Within rev-vdW-DF2 on r2SCAN+rVV10 geometries, one Rh atom on free-standing single-layer trigonal-prismatic (1H) MoS2 with one top-face S vacancy, at 6% biaxial tensile strain (remark: not checked against measurements; leaving the opening costs more) is found to have a barrier to pass through the sheet from where it lands (from above) of 1.35 eV and a barrier to pass through the sheet from where it lands (from below) of 1.36 eV. single Li atom on freestanding 1T-HfSe2 monolayer with one Se vacancy in the top Se layer was studied in r2SCAN+rVV10 (remark: not checked against measurements; may not be converged; a trap on the path costs more to leave), where its barrier to pass through the sheet from where it lands (from above) equals 1.49 eV and its barrier to pass through the sheet from where it lands (from below) equals 1.76 eV. Within r2SCAN+rVV10, one Co atom on a substrate-free 1H-MoTe2 single layer with an isolated Te vacancy in the upper atomic plane of Te (remark: not checked against measurements; assumes that the spin changes freely) is found to have a barrier to pass through the sheet from where it lands (from above) of 2.49 eV and a barrier to pass through the sheet from where it lands (from below) of 0.07 eV. Within rev-vdW-DF2 on r2SCAN+rVV10 geometries, one Mn atom on free-standing monolayer 1H-WS2 with two S vacancies, one in each face and as close as they can be (remark: not checked against measurements; assumes that the spin changes freely) is found to have a barrier to pass through the sheet from where it lands of 3.40 eV. Within RPBE on r2SCAN+rVV10 geometries, Mo adatom on free-standing 1L 1H-MoSe2 with one top-face Se atom exchanged for O (remark: not checked against measurements; a trap on the path costs more to leave; from below, a trap on the path costs more to leave; assumes that the spin changes freely) is found to have a barrier to pass through the sheet from where it lands (from above) of 0.63 eV and a barrier to pass through the sheet from where it lands (from below) of 0.27 eV. Within RPBE on r2SCAN+rVV10 geometries, one Rh atom on free-standing monolayer 1T-HfSe2 with one Se vacancy in the upper face (remark: not checked against measurements; may not be converged; leaving the opening costs more) is found to have a barrier to pass through the sheet from where it lands (from above) of 1.15 eV and a barrier to pass through the sheet from where it lands (from below) of 0.97 eV. Within r2SCAN+rVV10, one Sb atom on free-standing monolayer 1H-WSe2 with one W vacancy (remark: not checked against measurements; a trap on the path costs more to leave; from below, a trap on the path costs more to leave; assumes that the spin changes freely; leaving the opening costs more) is found to have a barrier to pass through the sheet from where it lands (from above) of 1.21 eV and a barrier to pass through the sheet from where it lands (from below) of 1.21 eV. an individual F atom on a suspended, defect-free single-layer h-BN membrane was studied in RPBE-D3(0) on r2SCAN+rVV10 geometries (remark: r2SCAN+rVV10 missed the one such barrier measured; bonds of the sheet break open; the atom probably desorbs more easily than it passes; partly strain, at r2SCAN+rVV10's lattice constant), where its barrier to pass through the sheet from where it lands equals 5.37 eV. one Re atom on a perfect, vacancy-free 1H-MoS2 ML sheet (freestanding) was studied in HSE06+rVV10 on r2SCAN+rVV10 geometries (remark: not checked against measurements; the top is a crossing of two electronic states; a trap on the path costs more to leave; assumes that the spin changes freely), where its barrier to pass through the sheet from where it lands equals 0.94 eV. one Fe atom on a free-standing 1H-WS2 sheet with a WS3 vacancy complex cut from the top side, three S neighbours of the missing W being absent was studied in r2SCAN+rVV10 (remark: not checked against measurements; the atom falls into the opening, which then holds it; a hop in from further out wasn't calculated; leaving the opening costs more), where its barrier to pass through the sheet from where it lands (from above) equals 0.00 eV and its barrier to pass through the sheet from where it lands (from below) equals 0.00 eV. Sr adatom on a free-standing h-BN monolayer with a 21.8° 5-7 grain boundary with B-B bonds was studied in rev-vdW-DF2 on r2SCAN+rVV10 geometries (remark: not checked against measurements; assumes that the spin changes freely), where its barrier to pass through the sheet from where it lands (from above) equals 6.51 eV and its barrier to pass through the sheet from where it lands (from below) equals 6.58 eV. Within RPBE on r2SCAN+rVV10 geometries, one Ru atom on a substrate-free GaS single layer with an isolated S vacancy in the uppermost S plane (remark: not checked against measurements; a trap on the path costs more to leave; from below, a trap on the path costs more to leave; the highest hop lies on one face, not in the crossing; leaving the opening costs more) is found to have a barrier to pass through the sheet from where it lands (from above) of 2.42 eV and a barrier to pass through the sheet from where it lands (from below) of 0.16 eV. one Ag adatom on unsupported monolayer graphene bearing a divacancy in the 555-777 configuration was studied in rev-vdW-DF2 on r2SCAN+rVV10 geometries (remark: not checked against measurements), where its barrier to pass through the sheet from where it lands equals 5.92 eV. Nb single atom on divacancy-defective freestanding h-BN monolayer was studied in HSE06+rVV10 on r2SCAN+rVV10 geometries (remark: not checked against measurements; leaving the opening costs more), where its barrier to pass through the sheet from where it lands equals 1.12 eV. Within r2SCAN+rVV10, one palladium atom on free-standing graphene with a double vacancy whose 4 edge atoms are replaced by nitrogen (remark: not checked against measurements; the atom falls into the opening, which then holds it; a hop in from further out wasn't calculated; leaving the opening costs more) is found to have a barrier to pass through the sheet from where it lands of 0.00 eV. one Mo atom on free-standing monolayer 1H-TaS2 with one S vacancy in the upper face was studied in rev-vdW-DF2 (remark: not checked against measurements; a trap on the path costs more to leave; from below, a trap on the path costs more to leave), where its barrier to pass through the sheet from where it lands (from above) equals 2.01 eV and its barrier to pass through the sheet from where it lands (from below) equals 1.83 eV. single Co atom on freestanding 1T-SnS2 monolayer with one S vacancy in the top S layer was studied in rev-vdW-DF2 on r2SCAN+rVV10 geometries (remark: not checked against measurements; from below, a trap on the path costs more to leave), where its barrier to pass through the sheet from where it lands (from above) equals 1.34 eV and its barrier to pass through the sheet from where it lands (from below) equals 2.16 eV. Within rev-vdW-DF2 on r2SCAN+rVV10 geometries, one Zn atom on a substrate-free 1H-MoS2 single layer with an isolated S vacancy in the upper atomic plane of S (remark: not checked against measurements; assumes that the spin changes freely) is found to have a barrier to pass through the sheet from where it lands (from above) of 4.94 eV and a barrier to pass through the sheet from where it lands (from below) of 4.57 eV. Within rev-vdW-DF2 on r2SCAN+rVV10 geometries, one Hf atom on a substrate-free 1H-MoSe2 single layer with an isolated Se vacancy in the upper atomic plane of Se (remark: not checked against measurements; from below, a trap on the path costs more to leave; the highest hop lies on one face, not in the crossing; assumes that the spin changes freely; leaving the opening costs more; this method shows no barrier at that structure) is found to have a barrier to pass through the sheet from where it lands (from below) of -0.05 eV. Within r2SCAN+rVV10, lone Ta atom on a substrate-free pristine 1T-PtSe2 single layer (remark: not checked against measurements) is found to have a barrier to pass through the sheet from where it lands of 1.25 eV. one Sr atom on free-standing graphene with a single C vacancy whose 3 rim atoms are replaced by N was studied in RPBE on r2SCAN+rVV10 geometries (remark: not checked against measurements), where its barrier to pass through the sheet from where it lands equals 6.26 eV. one Mo atom on free-standing pristine monolayer 1T-HfS2 was studied in r2SCAN+rVV10 (remark: not checked against measurements), where its barrier to pass through the sheet from where it lands equals 2.85 eV. Within r2SCAN+rVV10 on rev-vdW-DF2 geometries, single W atom on free-standing ML 1H-NbS2 with one empty S column (remark: not checked against measurements; noisy, as this method makes the sheet falsely magnetic) is found to have a barrier to pass through the sheet from where it lands of 2.41 eV. one Fe atom on free-standing single-layer h-BN with a tetravacancy (one N and its three neighbours) where O replaces each of the 6 rim atoms was studied in r2SCAN+rVV10 (remark: not checked against measurements), where its barrier to pass through the sheet from where it lands equals 0.72 eV. lone V atom on a substrate-free pristine 1T-TiS2 single layer was studied in rev-vdW-DF2 on r2SCAN+rVV10 geometries (remark: not checked against measurements), where its barrier to pass through the sheet from where it lands equals 1.32 eV. Within r2SCAN+rVV10, Pd adatom on free-standing 1L 1H-MoS2 with one top-face S atom exchanged for O (remark: not checked against measurements; the top is a crossing of two electronic states) is found to have a barrier to pass through the sheet from where it lands (from above) of 5.16 eV and a barrier to pass through the sheet from where it lands (from below) of 5.41 eV. free-standing pristine h-BN monolayer with one In adatom was studied in RPBE on r2SCAN+rVV10 geometries (remark: not checked against measurements), where its barrier to pass through the sheet from where it lands equals 8.74 eV. one W atom on free-standing pristine graphene was studied in HSE06+rVV10 on r2SCAN+rVV10 geometries (remark: not checked against measurements; assumes that the spin changes freely), where its barrier to pass through the sheet from where it lands equals 6.17 eV. Within RPBE on r2SCAN+rVV10 geometries, one Na adatom on unsupported graphene with one missing C atom, under 2% biaxial tension (remark: not checked against measurements; the saddle is unconfirmed; assumes that the spin changes freely) is found to have a barrier to pass through the sheet from where it lands of 5.00 eV. Within RPBE on r2SCAN+rVV10 geometries, single Ag atom on free-standing ML 1H-MoSe2 with one empty Se column (remark: not checked against measurements) is found to have a barrier to pass through the sheet from where it lands of 3.05 eV. one Zn atom on free-standing monolayer 1T-ZrS2 with one S vacancy in the upper face was studied in r2SCAN+rVV10 (remark: not checked against measurements; assumes that the spin changes freely), where its barrier to pass through the sheet from where it lands (from above) equals 1.64 eV and its barrier to pass through the sheet from where it lands (from below) equals 0.53 eV. one Li atom on free-standing monolayer 1T-ZrS2 with one S vacancy in the upper face was studied in r2SCAN+rVV10 (remark: not checked against measurements), where its barrier to pass through the sheet from where it lands (from above) equals 2.21 eV and its barrier to pass through the sheet from where it lands (from below) equals 2.12 eV.